Simulation summary

1. fluorinated alpha-Al2O3 (0001) with 15.3 bridge-bonded F/nm², recoil ejection of O from the surface, 1.37 nm² cell at 0 K, O with 4 O-Al bonds to the surface lying 2.07 Å below the highest atom, kick at 25° from the outward normal and a random open azimuth: r2SCAN molecular dynamics (remark: not checked against measurements) estimated outward translational energy of the desorbed O atom after a recoil of 20.51 eV 0.53 eV